Calculated properties

Task: estimate the transition-state theory on optB88-vdW//r2SCAN+rVV10 (no better than guessing on published processes) result for the initial uptake of WF6 with no inhibitor on clean TiN(100) versus amorphous Al₂O₃ with a surface OH density of 7.2 per nm² (partial pressure of the precursor: 10 Pa) (remark: r2SCAN+rVV10 missed its lab check on sticking probabilities; first steps on ideal surfaces, not a film's selectivity; one patch of a glass that a learned potential made; the slab has a lower form; this approach missed its lab check on selectivity; uptake on Al2O3 may be too high; uptake on TiN(100) may be too high).
Answer: log₁₀(r(TiN(100))/r(Al₂O₃)), T = 250 °C 0.1 and log₁₀(r(TiN(100))/r(Al₂O₃)), T = 400 °C 0.7